* trigonal ordered Cd0.5Mg0.5S0.5Se0.5 [P3m1, trigonal]: GLLB-SC electron effective mass 0.22 electron masses
* rutile O2Sn, -1% biaxial strain in the (001) plane: DFT-PBE electron effective mass 0.17 electron masses; vs lab value: unstrained O2Sn (P42/mnm): electron mass = 0.3 m_e (density-of-states)
* cubic ILi [Fm-3m, cubic], -1.5% biaxial strain in the (001) plane: mBJ electron effective mass 0.56 electron masses
* trigonal InN3Sc2 [P-3m1, trigonal]: optB88-vdW electron effective mass 0.52 electron masses